According to r²SCAN, Hf4SnS8 (R-3m) has a σ_abs/V for a small spherical nanoparticle in water at λ = 400–700 nm of 4.4 μm²/μm³ and a σ_abs/V for a small spherical nanoparticle in water at λ = 700–1350 nm of 14 μm²/μm³.